According to r2SCAN+rVV10, a SrTiO3-based perovskite alloy with 4 Bi on the Sr sublattice and 4 Sc on the Ti sublattice per 8 formula units (one SQS realization, σ = 0, space group Cc) (remark: not checked against measurements) has an average bond length at the Sr sites of 2.644 angstrom, a smallest nearest-neighbor distance around Sr of 2.500 angstrom, a CN_eff(Sr) of 8.2, a maximum deviation of strontium from its ideal crystallographic position of 0.34 angstrom, an average bond length at the Bi sites of 2.351 angstrom and a smallest nearest-neighbor distance around Bi of 2.213 angstrom.
According to r2SCAN+rVV10, polar orthorhombic (Pca21) ZrO2 with Sr on 6.25% of the cation sites and compensating vacancies on 3.12% of the O sites ((111) film at 0% biaxial strain, one quasi-random Zr30Sr2O62 cell) has a d_mean(Sr), bond length of 2.455 angstrom.